Computed values

* TaSi2 [P3_112], substitutional tungsten impurity at the silicon site, substitution level 1/18: r²SCAN mean density of states in a window of roughly ±0.4 eV centred on EF 0.317 states/eV per atom